DFT results

Y$_{3}$Mg$_{3}$PtCuAu in P-6
functional: DFT (r2SCAN)
EFG tensor eigenvalue V$_{zz}$ for Au: 19.4 ×10²¹ V/m²
η$_{Q}$(Au): 0.00
Au quadrupolar coupling constant C$_{Q}$ (absolute value): 257 MHz
highest ν$_{NQR}$(Au): 128 MHz

NiAuZn in P2$_{1}$/m
functional: DFT (r2SCAN)
EFG tensor eigenvalue V$_{zz}$ for Au: 8.87 ×10²¹ V/m²
η$_{Q}$(Au): 0.40

Ca$_{8}$Mg$_{2}$Ir in C2/m
functional: DFT (r2SCAN)
EFG tensor eigenvalue V$_{zz}$ for Ir: -18.4 ×10²¹ V/m²
η$_{Q}$(Ir): 0.11

Ba$_{5}$Au$_{2}$Zn$_{5}$ in C2/m
functional: DFT (r2SCAN)
EFG tensor eigenvalue V$_{zz}$ for Au: 25.5 ×10²¹ V/m²
η$_{Q}$(Au): 0.48
Au quadrupolar coupling constant C$_{Q}$ (absolute value): 338 MHz
highest ν$_{NQR}$(Au): 175 MHz

Sr8AuSb5 in I-4
functional: r2SCAN+rVV10
EFG tensor eigenvalue V$_{zz}$ for Au: -3.26 ×10²¹ V/m²
η$_{Q}$(Au): 0.00
Au quadrupolar coupling constant C$_{Q}$ (absolute value): 43.1 MHz
highest ν$_{NQR}$(Au): 21.6 MHz

WIr2Pt4 in C2/m
functional: DFT (r2SCAN)
EFG tensor eigenvalue V$_{zz}$ for Ir: -7.97 ×10²¹ V/m²
η$_{Q}$(Ir): 0.15
Ir quadrupolar coupling constant C$_{Q}$ (absolute value): 157 MHz
highest ν$_{NQR}$(Ir): 79.0 MHz

La$_{2}$AuSn in Amm2
functional: DFT (r2SCAN)
EFG tensor eigenvalue V$_{zz}$ for Au: 14.0 ×10²¹ V/m²
η$_{Q}$(Au): 0.48
Au quadrupolar coupling constant C$_{Q}$ (absolute value): 185 MHz
highest ν$_{NQR}$(Au): 95.9 MHz

LaMg$_{2}$AuSn in I4mm
functional: DFT (r2SCAN)
EFG tensor eigenvalue V$_{zz}$ for Au: -10.8 ×10²¹ V/m²
η$_{Q}$(Au): 0.00
Au quadrupolar coupling constant C$_{Q}$ (absolute value): 143 MHz
highest ν$_{NQR}$(Au): 71.7 MHz

Y$_{2}$IrP in Amm2
functional: DFT (r2SCAN)
EFG tensor eigenvalue V$_{zz}$ for Ir: 29.1 ×10²¹ V/m²
η$_{Q}$(Ir): 0.14
Ir quadrupolar coupling constant C$_{Q}$ (absolute value): 574 MHz
highest ν$_{NQR}$(Ir): 288 MHz

AuScS2 in R3m
functional: DFT (r2SCAN)
EFG tensor eigenvalue V$_{zz}$ for Au: -22.4 ×10²¹ V/m²
η$_{Q}$(Au): 0.00
Au quadrupolar coupling constant C$_{Q}$ (absolute value): 296 MHz
highest ν$_{NQR}$(Au): 148 MHz

IrCu$_{5}$Ga$_{2}$ in Pbam
functional: DFT (r2SCAN)
EFG tensor eigenvalue V$_{zz}$ for Ir: -13.0 ×10²¹ V/m²
η$_{Q}$(Ir): 0.97
Ir quadrupolar coupling constant C$_{Q}$ (absolute value): 256 MHz
highest ν$_{NQR}$(Ir): 147 MHz

Fe2Rh3Pt2 in Cmmm
functional: DFT (r2SCAN)
EFG tensor eigenvalue V$_{zz}$ for Pt: 6.46 ×10²¹ V/m²
η$_{Q}$(Pt): 0.99